r2SCAN + spin-orbit coupling gives In2O3 in Pnma, no. 62 (remark: The undoped crystal's own electrons and holes change the coefficient by 10 μV/K or more up to 10¹⁸ per cm³ at 600 K and up to 10¹⁹ at 900 K, and the second set's often at heavier doping and lower temperature too. Those values, of which some even have their sign reversed, hang on the gap, and on giving electrons and holes the same relaxation time. r2SCAN usually makes a gap too narrow. HSE06 gives these bands a gap of 1.68 eV) an undoped Seebeck coefficient at 600 K of -661 μV/K and an undoped Seebeck coefficient at 900 K of -428 μV/K.

r2SCAN + spin-orbit coupling predicts that Ba2Cu3P4 in Ibam, no. 72 (remark: The undoped crystal's own electrons and holes change the coefficient by 10 μV/K or more up to 10²¹ per cm³ at 300 K, up to 10²¹ at 600 K and up to 10²¹ at 900 K, and the second set's often at heavier doping and lower temperature too. Those values, of which some even have their sign reversed, hang on the overlap, and on giving electrons and holes the same relaxation time. r2SCAN can close a real gap. HSE06 gives these bands no gap) has an a-axis Seebeck coefficient αa (undoped, T = 300 K) of 1 μV/K, an a-axis Seebeck coefficient αa (undoped, T = 600 K) of -3 μV/K, an a-axis Seebeck coefficient αa (undoped, T = 900 K) of -3 μV/K, a Seebeck coefficient along b at zero doping and T = 300 K of 4 μV/K, a Seebeck coefficient along b at zero doping and T = 600 K of 6 μV/K and a Seebeck coefficient along b at zero doping and T = 900 K of 6 μV/K.

r2SCAN + spin-orbit coupling predicts that Nb3Ru5B2 in P4/mbm, no. 127 (remark: The undoped crystal's own electrons and holes change the coefficient by 10 μV/K or more up to 10²¹ per cm³ at 300 K, up to 10²¹ at 600 K and up to 10²¹ at 900 K, and the second set's often at heavier doping and lower temperature too. Those values hang on the overlap, and on giving electrons and holes the same relaxation time. r2SCAN can close a real gap) has an a-axis Seebeck coefficient αa (undoped, T = 300 K) of 59 μV/K, an a-axis Seebeck coefficient αa (undoped, T = 600 K) of 84 μV/K, an a-axis Seebeck coefficient αa (undoped, T = 900 K) of 90 μV/K, a thermoelectric power of the undoped crystal parallel to the c axis at 300 K of -2 μV/K, a thermoelectric power of the undoped crystal parallel to the c axis at 600 K of -4 μV/K and a thermoelectric power of the undoped crystal parallel to the c axis at 900 K of -9 μV/K.

r2SCAN + spin-orbit coupling gives CuAuIn2Se4 in I-42m, no. 121 (remark: The undoped crystal's own electrons and holes change the coefficient by 10 μV/K or more up to 10¹⁹ per cm³ at 300 K, up to 10²⁰ at 600 K and up to 10²⁰ at 900 K, and the second set's often at heavier doping and lower temperature too. Those values, of which some even have their sign reversed, hang on the gap, and on giving electrons and holes the same relaxation time. r2SCAN usually makes a gap too narrow. HSE06 gives these bands a gap of 0.22 eV) an a-axis Seebeck coefficient αa (undoped, T = 300 K) of -37 μV/K, an a-axis Seebeck coefficient αa (undoped, T = 600 K) of -23 μV/K, an a-axis Seebeck coefficient αa (undoped, T = 900 K) of -18 μV/K, a thermoelectric power of the undoped crystal parallel to the c axis at 300 K of -52 μV/K, a thermoelectric power of the undoped crystal parallel to the c axis at 600 K of -41 μV/K and a thermoelectric power of the undoped crystal parallel to the c axis at 900 K of -42 μV/K.

r2SCAN + spin-orbit coupling gives Sr5Te4Se in I4/mmm an undoped Seebeck coefficient at 900 K of -406 μV/K.

r2SCAN + spin-orbit coupling gives SmAlGe in I41md (remark: The undoped crystal's own electrons and holes change the coefficient by 10 μV/K or more up to 10²⁰ per cm³ at 300 K, up to 10²⁰ at 600 K and up to 10²¹ at 900 K, and the second set's often at heavier doping and lower temperature too. Those values, of which some even have their sign reversed, hang on the overlap, and on giving electrons and holes the same relaxation time. r2SCAN can close a real gap. In the DFT code and without spin-orbit coupling, HSE06 gives these bands no gap) an undoped Seebeck coefficient at 300 K of -3 μV/K, an undoped Seebeck coefficient at 600 K of 4 μV/K and an undoped Seebeck coefficient at 900 K of 3 μV/K.

r2SCAN + spin-orbit coupling gives Ba2YInTe5 in Cmc21 (remark: The undoped crystal's own electrons and holes change the coefficient by 10 μV/K or more up to 10¹⁸ per cm³ at 900 K, and the second set's often at heavier doping and lower temperature too. Those values hang on the gap, and on giving electrons and holes the same relaxation time. r2SCAN usually makes a gap too narrow. HSE06 gives these bands a gap of 1.14 eV) an a-axis Seebeck coefficient αa (undoped, T = 600 K) of -595 μV/K, an a-axis Seebeck coefficient αa (undoped, T = 900 K) of -424 μV/K, a Seebeck coefficient along b at zero doping and T = 600 K of 597 μV/K, a Seebeck coefficient along b at zero doping and T = 900 K of 516 μV/K, a thermoelectric power of the undoped crystal parallel to the c axis at 600 K of -448 μV/K and a thermoelectric power of the undoped crystal parallel to the c axis at 900 K of -329 μV/K.

HSE06 + spin-orbit coupling gives SrZrN2 in R-3m an a-axis Seebeck coefficient αa (undoped, T = 600 K) of -239 μV/K, an a-axis Seebeck coefficient αa (undoped, T = 900 K) of -207 μV/K, a thermoelectric power of the undoped crystal parallel to the c axis at 600 K of -676 μV/K and a thermoelectric power of the undoped crystal parallel to the c axis at 900 K of -474 μV/K.

HSE06 + spin-orbit coupling predicts that half-Heusler TiCoSb has an undoped Seebeck coefficient at 900 K of 78 μV/K.

HSE06 + spin-orbit coupling predicts that AgCdAlTe3 in Cm, no. 8 has an undoped Seebeck coefficient at 600 K of -519 μV/K and an undoped Seebeck coefficient at 900 K of -336 μV/K.

r2SCAN + spin-orbit coupling gives Ba3Bi2MgO9 in P-3m1, no. 164 (remark: The undoped crystal's own electrons and holes change the coefficient by 10 μV/K or more up to 10²¹ per cm³ at 300 K, up to 10²¹ at 600 K and up to 10²¹ at 900 K, and the second set's often at heavier doping and lower temperature too. Those values, of which some even have their sign reversed, hang on the overlap, and on giving electrons and holes the same relaxation time. r2SCAN can close a real gap. HSE06 gives these bands a gap of 0.74 eV) an undoped Seebeck coefficient at 300 K of -24 μV/K, an undoped Seebeck coefficient at 600 K of -40 μV/K and an undoped Seebeck coefficient at 900 K of -50 μV/K.

r2SCAN + spin-orbit coupling predicts that SiS in Cmc21, no. 36 (remark: The undoped crystal's own electrons and holes change the coefficient by 10 μV/K or more up to 10¹⁹ per cm³ at 600 K and up to 10¹⁹ at 900 K, and the second set's often at heavier doping and lower temperature too. Those values, of which some even have their sign reversed, hang on the gap, and on giving electrons and holes the same relaxation time. r2SCAN usually makes a gap too narrow. HSE06 gives these bands a gap of 0.83 eV) has an a-axis Seebeck coefficient αa (undoped, T = 300 K) of -546 μV/K, an a-axis Seebeck coefficient αa (undoped, T = 600 K) of -306 μV/K, an a-axis Seebeck coefficient αa (undoped, T = 900 K) of -218 μV/K, a Seebeck coefficient along b at zero doping and T = 300 K of 433 μV/K, a Seebeck coefficient along b at zero doping and T = 600 K of 314 μV/K and a Seebeck coefficient along b at zero doping and T = 900 K of 270 μV/K.